Computed values

Crystal	Symmetry	Functional	Remark	Electron effective mass [m_e]
defect zinc-blende Si3P4	-	DFT-r2SCAN	-	0.38
SnGeSi2O8	Cmm2	mTASK	-	0.35
HfP2O6F2	P-3m1, #164	r2SCAN+D3(BJ)	-	0.97
Y3Sc2In2N7	R-3m	EV93	-	0.45
Mo3WO12	Pm, #6	DFT-PBEsol	-	0.39
CaGeTe2	P4/mmm, #123	DFT (LDA)	-	0.08
ZnInGaSe4	I-4, #82	r2SCAN+D3(BJ)-ATM	-	0.15
LiSrAs	P4/nmm, #129	DFT-r2SCAN	doubtful	0.25
C6N6O3	P63/m, #176	DFT (LDA)	-	2.80
LiYCl4	C2/m, #12	rVV10	doubtful	1.13
MgAu2GeS4	I-4, #82	SG4	doubtful: the gap is so narrow that the bands may be inverted	0.08
Ca2MgTe3	P-3m1, #164	DFT-r2SCAN	-	0.39